Within r²SCAN, Ca$_4$Zr$_4$Ge$_7$O$_{25}$(CO$_3$) (No. 1) (treated as non-magnetic) is found to have a ρ$_{calc}$ of 4.25 g/cm³ and an E$_{coh}$ of 5.92 eV per atom.

Tb$_{11}$Ni$_4$In$_9$ (No. 65) was studied in r²SCAN, where its ρ$_{calc}$ equals 8.83 g/cm³, its formation energy with respect to competing phases equals -7 meV per atom and its density of states at the Fermi level equals 0.50 per eV per atom.

Within r2SCAN+rVV10, RhPdPb$_4$ (No. 97) is found to have a ρ$_{calc}$ of 12.82 g/cm³, a formation energy with respect to competing phases of 9 meV per atom, an E$_{coh}$ of 3.94 eV per atom and a density of states at the Fermi level of 0.51 per eV per atom.

Within r²SCAN, Ba$_6$Ge$_5$N$_2$ (No. 59) is found to have a ρ$_{calc}$ of 5.27 g/cm³, a formation energy with respect to competing phases of -3 meV per atom, an E$_{coh}$ of 3.91 eV per atom and a density of states at the Fermi level of 0.19 per eV per atom.

TaNb$_2$Ru$_3$ (No. 51) was studied in r²SCAN, where its ρ$_{calc}$ equals 11.74 g/cm³, its formation energy with respect to competing phases equals 4 meV per atom, its E$_{coh}$ equals 6.97 eV per atom and its density of states at the Fermi level equals 0.34 per eV per atom.

Within r²SCAN, Sc$_2$CuAl$_3$ (No. 194) is found to have a ρ$_{calc}$ of 3.81 g/cm³, a formation energy with respect to competing phases of 6 meV per atom, an E$_{coh}$ of 4.30 eV per atom and a density of states at the Fermi level of 0.66 per eV per atom.

FeSi4P4 (P1) was studied in r2SCAN+rVV10, where its ρ$_{calc}$ equals 3.41 g/cm³, its formation energy with respect to competing phases equals -38 meV per atom and its E$_{coh}$ equals 4.54 eV per atom.

IrIn$_6$ (No. 123) was studied in r²SCAN, where its ρ$_{calc}$ equals 8.68 g/cm³, its formation energy with respect to competing phases equals 84 meV per atom, its E$_{coh}$ equals 3.16 eV per atom and its density of states at the Fermi level equals 0.42 per eV per atom.